tetragonal InAgZr2 in P4/mmm, no. 123, neutral O in an interstitial position (O(i)), 32-atom cell / r2SCAN / density of states within about 0.4 eV of the Fermi level 0.723 states/eV per atom
tetragonal Mo5Ta3 in P4/mmm, no. 123 / r2SCAN+SOC / density of states within about 0.4 eV of the Fermi level 0.546 states/eV per atom
hexagonal Sc4As3Te in P6_3/mmc, no. 194, Pb incorporated on the As sublattice (PbAs) (site 1 of 2), 1 in 18 / BEEF-vdW / density of states within about 0.4 eV of the Fermi level 0.316 states/eV per atom
tetragonal Hf2Ge in I4/mcm, no. 140 / rev-vdW-DF2 / density of states within about 0.4 eV of the Fermi level 0.445 states/eV per atom
NbMo3W2CN5 in Pm / r2SCAN+SOC / density of states within about 0.4 eV of the Fermi level 0.413 states/eV per atom
rhombohedral ZrKTe2 in R3m, no. 160, Sb incorporated on the Te sublattice (SbTe) (site 2 of 2), 1 in 14 / PBEsol / density of states within about 0.4 eV of the Fermi level 0.480 states/eV per atom
hexagonal AlZn7 in P-6m2, no. 187, Hg incorporated on the Zn sublattice (HgZn) (site 3 of 3), 1 in 21 / HSE06 / density of states within about 0.4 eV of the Fermi level 0.178 states/eV per atom
rhombohedral CuCoMo3Nb3 in R3, no. 146 / PBEsol / density of states within about 0.4 eV of the Fermi level 1.092 states/eV per atom / spin polarisation near the Fermi level 3.44 % / largest spin moment on one atom 0.764 μB